## fluorite-type Ga2Pt
PBE results
elastic constant C44: 23.45 GPa

## NbTaLi2O6 (P4mm, no. 99)
SevenNet-l3i5+D3(BJ) (machine-learned potential) results
elastic constant C44: 34.39 GPa

## VTaN2 (P3m1, no. 156)
PET-OMat-S (machine-learned potential) results
remark: doubtful: it relaxed to a cell whose proportions differ from the given one's by over 8%
elastic constant C44: 22.65 GPa
Poisson's ratio (Hill average): 0.435
longitudinal speed of sound in a polycrystal: 5.409 km/s
transverse speed of sound in a polycrystal: 1.838 km/s
elastic Debye temperature: 271.1 K

## AlInZn4O7 (P6_3/mmc, no. 194)
SevenNet-l3i5 (machine-learned potential) results
elastic constant C44: 44.12 GPa
Poisson's ratio (Hill average): 0.348
longitudinal speed of sound in a polycrystal: 6.220 km/s
transverse speed of sound in a polycrystal: 3.000 km/s
elastic Debye temperature: 438.3 K

## InGaAlP3 (P3m1)
PET-OMat-S (machine-learned potential) results
elastic constant C44: 35.76 GPa

## Al2BiScO6 (P-3m1, no. 164)
MACE-MPA-0 (machine-learned potential) results
elastic constant C44: 120.8 GPa
Poisson's ratio (Hill average): 0.313
longitudinal speed of sound in a polycrystal: 6.738 km/s
transverse speed of sound in a polycrystal: 3.515 km/s
elastic Debye temperature: 514.6 K

## antiperovskite Co3ZnC
LDA results
elastic constant C44: 98.64 GPa
largest spin moment on one atom: 0.342 μB
Poisson's ratio (Hill average): 0.289
longitudinal speed of sound in a polycrystal: 7.116 km/s
transverse speed of sound in a polycrystal: 3.875 km/s
elastic Debye temperature: 601.6 K

## Fe7Si4 (P-6m2)
PET-OMat-S (machine-learned potential) results
elastic constant C44: 45.47 GPa
Poisson's ratio (Hill average): 0.339
longitudinal speed of sound in a polycrystal: 6.326 km/s
transverse speed of sound in a polycrystal: 3.126 km/s
elastic Debye temperature: 458.3 K